Computed values

Compound & Space group & System & Method & Remark & Result \\
\hline
clean (0001) face of Al2O3 in the alpha phase & - & surface Al atom (bonded to 6 O; 0.7 Å below the adsorbate-free surface's top heavy atom) beside the adsorbed product of the step SiMe3(NMe2) → SiMe3* + NMe2*, adsorption density 0.73 nm⁻² & r2SCAN ΔSCF on r2SCAN+rVV10 geometries & its lab check passed, but had no case like this; the product may have lower forms & core-level Al 2p3/2 binding-energy shift (relative to the substrate's own line) -0.13 eV; initial-state part of the Al 2p3/2 shift (relative to the substrate's own line) -0.21 eV; final-state (screening) part of the Al 2p3/2 shift (relative to the substrate's own line) 0.08 eV \\
anti-aligned bilayer SnS2 under interlayer sliding (initial stacking AbC AcB, final stacking AbC BaC) & - & vertical pressure Pz = 1 GPa, site labels in bottom-up order, uppercase anions & optB86b-vdW & not checked against measurements; sensitive to the choice of valence shells & energy of a shear domain wall (Frenkel-Kontorova model) 0.927 eV/nm; energy of a tensile domain wall (Frenkel-Kontorova model) 1.502 eV/nm; width of a tensile domain wall (Frenkel-Kontorova model) 4.55 nm \\
O interstitial in amorphous In-Zn-O (In:Zn = 5:1) & - & at the position where it settles into a peroxide moiety at charge 0, one O bridging In atoms at 2.12 and 2.19 Å, the other bridging In atoms at 2.18 and 2.42 Å & HSE06 & a learned potential made the glass; not checked against measurements, and a related check on crystals missed; one site in one model & transition level above valence band (0/-2) 1.75 eV \\
α-cristobalite SiO2(101) with 4.9 single silanols per nm² & - & etch step (*O)3Hf(OH) + HF(g) + H2O(g) → (*O)3HfF + H2O(g) + H2O(g) (HF replacing OH, with H2O as the proton's relay; Hf in place of the reacting Si atom), 1.63 nm² cell & r2SCAN+rVV10 & - & highest occupied level of the slab (before the step, relative to vacuum) -8.21 eV; lowest unoccupied level of the slab (before the step, relative to vacuum) -1.62 eV; highest occupied level of the slab (after the step, with any gaseous product gone, relative to vacuum) -8.24 eV; lowest unoccupied level of the slab (after the step, with any gaseous product gone, relative to vacuum) -1.60 eV \\
C & Fd-3m & F on C's site, charge -1, spin 1, about C3v symmetry, nucleus: C with 4 C at 1.54 to 1.55 Å, 2.51 Å from the atom with the most spin, mean of 3 alike & PBEsol on HSE06 geometries & - & isotropic ¹³C hyperfine coupling a 7.34 MHz; axial ¹³C hyperfine coupling b (A∥ = a + 2b) -0.66 MHz; net spin on the atom (in its Voronoi cell) 0.013 electrons \\
amorphous InGaZnO4 with a low mass density of 5.53 g cm⁻³ & - & O atom (bonded to 2 In and 1 Ga at 1.84 to 2.10 Å), sample 3, generated by quenching, no defect introduced & LAK on r2SCAN geometries & such values missed their lab check; a learned potential made the glass & quadrupole coupling C_Q of ¹⁷O 5.52 MHz \\
dissociation of adsorbed O2 into 2 adsorbed O atoms on Ru(10-15) at an O precoverage of 8.9 nm⁻² & - & supercell area of 1.35 nm² & r2SCAN+rVV10//rev-vdW-DF2 & not checked against measurements; the layer rearranges into a higher form than its reference, and a lower one may exist; the search may have missed a lower arrangement of the layer & reaction energy (each species adsorbed separately) -2.13 eV \\
amorphous InGaZnO4 with an amorphous Al2O3 overlayer & - & O atom (bonded to 1 Ga at 1.88 Å, 2 Zn at 2.04 to 2.06 Å and 1 In at 2.32 Å; 6.6 Å into the amorphous InGaZnO4 from the interface) in a stack & r2SCAN ΔSCF on HSE06 geometries & atoms' shifts narrowly missed their lab check; one small model of the interface & core-level O 1s binding-energy shift (relative to the mean line inside the amorphous InGaZnO4) 0.47 eV \\
pre-reaction complex of the gas-phase insertion ZrCl4 + SiCl2 → Zr(SiCl3)Cl3 & - & singlet state & PBE0-D3(BJ)//ωB97X-D3(BJ) & not checked against measurements & enthalpy at 298 K relative to the separated reactants -69.8 kJ/mol \\
oxygen vacancy near the a-SiO2/a-InGaZnO4 interface (model 2) & - & a-SiO2 side of interface 1, d = 1.7 Å & HISS & one site in one model; shallow levels aren't counted; includes a wider rearrangement of the stack & stable charge with the Fermi level at the VBM of amorphous InGaZnO4 2 e; stable charge with the Fermi level at the CBM of amorphous InGaZnO4 0.00 e \\
gaseous GaH(NMe3) & - & name: hydrido(trimethylamine)gallium & ωB97M-V//ωB97X-D3(BJ) & not checked against measurements & vertical ionization energy 7.07 eV; adiabatic ionization energy 6.70 eV \\
amorphous In-Ga oxide (In:Ga = 1:1) & - & O atom (bonded to 3 In and 1 Ga at 1.86 to 2.35 Å), defect-free, quenched sample 4 & r²SCAN & such values missed their lab check; a learned potential made the glass & quadrupole coupling C_Q of ¹⁷O 4.00 MHz; field-gradient asymmetry η 0.66 \\
H-covered Si(110) with one adatom bound to each topmost Si & - & etch step (*Si)(*SiH)2SiF + HF(g) → (*SiH)2SiF2 + *SiH (HF breaking the Si-Si back bond), cell area 1.25 nm² & r2SCAN+rVV10 & this method missed its lab check on barriers & activation barrier (from the adsorbed state) 1.75 eV; transition-state energy (relative to the separated reactants) 1.45 eV; reverse barrier 2.45 eV \\
the gas-phase dissociation NiMe → Ni + CH3 & - & - & ωB97M-V//ωB97X-D3(BJ) & not checked against measurements; the double hybrid and the other functionals disagree & bond dissociation energy at 0 K 2.62 eV \\
bare Si0.5Ge0.5(100)-p(2×2) with asymmetric dimers & - & one impact of a neutral 25 eV Ar atom, incident along the normal, aimed at a point 0.1 Å from the middle of the widest gap between the top atoms, on a line that passes 0.51 Å from Ge 2.9 Å below the top and 1.52 Å from Ge 4.3 Å below the top, slab at 0 K & r2SCAN molecular dynamics & not checked against measurements; one trajectory, not a mean & kinetic energy of the reflected Ar 6.71 eV; share of its energy that the reflected Ar keeps 26.8 %; exit angle of the reflected Ar (from the normal) 18 degrees; scattering angle of the reflected Ar (from its incident direction) 162 degrees \\
the reaction Rh(cyclo[CH2CHCHCHCHCH])(MeCp)* → Rh(MeCp)* + cyclo[CH2CHCHCHCHCH]* on Rh(211) & - & - & harmonic transition-state theory on rev-vdW-DF2 & this method missed its lab check on barriers; a bond is so stretched that an adsorbate may be little more than its pieces & log10 of the forward rate constant in s⁻¹ (200 °C) 9.0; log10 of the forward rate constant in s⁻¹ (300 °C) 9.8; log10 of the forward rate constant in s⁻¹ (400 °C) 10.3 \\
polar orthorhombic HfO2 & Pca21, orthorhombic & carbon on the oxygen site, charge +1, spin 1/2, on the O site with 4 Hf at a mean 2.18 Å, about C1 symmetry, nucleus: O with 1 C at 1.44 Å and 4 Hf at 2.13 to 2.74 Å, 1.44 Å from the atom with the most spin & PBEsol on HSE06 geometries & the electron may be partly the host's own & isotropic ¹⁷O hyperfine coupling a -5.04 MHz; axial ¹⁷O hyperfine coupling b (A∥ = a + 2b) -17.9 MHz; quadrupole coupling eQVzz/h of ¹⁷O -7.38 MHz; net spin on the atom (in its Voronoi cell) 0.107 electrons \\
IrF6 + AlCl3 → IrClF5 + AlCl2F (gas-phase ligand exchange) & - & - & ωB97M-V//ωB97X-D3(BJ) & not checked against measurements; strong spin-orbit coupling is left out & activation enthalpy at 298 K (from separated reactants, quartet path) 16.5 kJ/mol \\
amorphous indium gallium zinc oxide with an atomic ratio of In:Ga:Zn = 2:1:1 & - & H atom (of a hydroxyl; nearest O at 0.986 and 1.89 Å; its O has Ga at 1.98 Å (which has 5 O), In at 2.32 Å (5 O), In at 2.34 Å (5 O)) at interstitial H (charge +1; as a hydroxyl; nearest metals Ga at 2.4 Å, In at 2.7 Å, In at 2.8 Å, Ga at 2.9 Å and Zn at 3.0 Å) & r²SCAN & such values missed their lab check, which had only other elements; a learned potential made the glass & quadrupole coupling C_Q of ²H 0.233 MHz; field-gradient asymmetry η 0.07 \\
bare copper(100) & - & inhibitor layer of (dimethylamino)trimethylsilane (bound by SiMe3(NMe2) → SiC5H14N* + ½ H2), surface cell area 1.01 nm² & rev-vdW-DF2//r2SCAN+rVV10 & r2SCAN+rVV10 missed its lab check on layers' densities and losses & reaction energy per added molecule (from 0 to 1 per nm²) -0.16 eV \\
gas-phase reaction WI3 → WI2 + I & - & - & a collision-limit estimate on ωB97M(2)//PBE0-D3(BJ) & not checked against measurements & log10 of an upper bound on the high-pressure rate constant in s⁻¹ (200 °C) -16.1; log10 of an upper bound on the high-pressure rate constant in s⁻¹ (300 °C) -10.3; log10 of an upper bound on the high-pressure rate constant in s⁻¹ (400 °C) -6.2 \\
CH2C(a) → CHC(a) + H(a) on the Si-terminated (112) face of the tetragonal polymorph of MoSi2 & - & - & harmonic transition-state theory on r2SCAN+rVV10//rev-vdW-DF2 & the same calculation in rev-vdW-DF2 missed its lab check on barriers & log10 of the backward rate constant in s⁻¹ (300 °C, per site at unit coverages) -1.6 \\
amorphous In-Zn oxide (In:Zn = 1:1) & - & O atom (bonded to 2 In and 1 Zn at 1.91 to 2.10 Å), defect-free, quenched sample 4 & HSE06 on r2SCAN geometries & such values missed their lab check; a learned potential made the glass & quadrupole coupling C_Q of ¹⁷O 4.17 MHz \\
the reaction SiC* → C* + Si* on Al-terminated γ-TiAl(110) & - & - & rev-vdW-DF2 & - & C-Si distance in the transition state (breaking bond) 2.95 Å; magnitude of the transition state's imaginary frequency (rigid slab) 81 cm-1; net Bader charge on the adsorbate in the transition state -3.42 e; zero-point correction to the forward barrier -0.02 eV \\
fluorinated bixbyite In2O3(111), F areal density 3.4 × 10¹⁴ cm⁻² & - & ligand transfer F* + AlCl(CH3)2 → CH3* + AlFCl(CH3), which hands CH3 to a top In atom (originally bonded to 3 O and 3 F), 1.78 nm² supercell & transition-state theory on RPBE//r2SCAN+rVV10 & r2SCAN+rVV10 missed its lab check on barriers; a higher saddle may lie on the way; the barrier may be largely the molecule's release from another site; the products lie above the transition state & log10 of the rate constant of crossing the barrier in s⁻¹ (from the adsorbed state, 150 °C) -7.5; log10 of the rate constant of crossing the barrier in s⁻¹ (from the adsorbed state, 250 °C) -3.7; log10 of the rate constant of crossing the barrier in s⁻¹ (from the adsorbed state, 350 °C) -1.2 \\
CuAl2 & I4/mcm & off-center Hf on Cu's site & RPBE + defect scattering theory & not checked against measurements; a host atom left its site as it relaxed; may depend on the cell's size & residual resistivity in the dilute limit (averaged over directions) 13.2 μΩ cm per at.% \\
gaseous ReO2 & - & name: rhenium dioxide & B2GP-PLYP-D3(BJ)//ωB97X-D3(BJ) & not checked against measurements; a ground state's spin is unsure & adiabatic ionization energy 8.96 eV \\
ion-pair production in the gas phase (e + SnBr3I → SnBr2I⁺ + Br⁻ + e) & - & - & CCSD(T)//ωB97X-D3(BJ) & not checked against measurements & thermochemical threshold energy at 0 K 7.68 eV \\
gas-phase reaction AsH2(NMe2) → AsH + HNMe2 & - & - & transition-state theory on r2SCAN-D4//PBE0-D3(BJ) & not checked against measurements; the products need a change of spin & log10 of the high-pressure rate constant in s⁻¹ (200 °C) -4.9; log10 of the high-pressure rate constant in s⁻¹ (300 °C) -1.8; log10 of the high-pressure rate constant in s⁻¹ (400 °C) 0.5 \\
self-trapped hole center in a-Ga2O3 (peroxide configuration, q = +2) & - & averaged over sites at the valence band maximum, Fermi level at the CBM, relative to the defect-free film & r²SCAN & a learned potential made the glass; not checked against measurements, and a related check on crystals missed & formation energy (charge +2) 4.38 eV \\
TiC/AlN/TiC stack in short circuit ((0001)-oriented wurtzite film, C-terminated (111) electrodes) & - & 8 cation planes thick, rock-salt TiC strained to fit the film, abrupt single-domain model, at the interface that the polarization points away from & r2SCAN+rVV10 & not checked against measurements & areal density of contacts from the film's N to the electrode's C 12.0 per nm²; shortest length of contacts from the film's N to the electrode's C 1.43 Å; mean length of contacts from the film's N to the electrode's C 1.43 Å \\
bare Mo(110) & - & reaction Hf(NEtMe)4 → C12H31HfN4* + H* (by C-H scission; Hf(NEtMe)4 = tetrakis(ethylmethylamido)hafnium), 1.12 nm² cell, gas at 10 Pa & transition-state theory on rev-vdW-DF2//r2SCAN+rVV10 & this method missed its lab check on sticking probabilities; crowded by its periodic images & Arrhenius activation energy of the reaction from the adsorbed state (250 °C) 0.32 eV; log10 of the rate constant of the reaction from the adsorbed state in s⁻¹ (250 °C) 10.3; log10 of the reverse rate constant in s⁻¹ (250 °C) 5.2; log10 of the reaction probability per collision (250 °C) 0.0 \\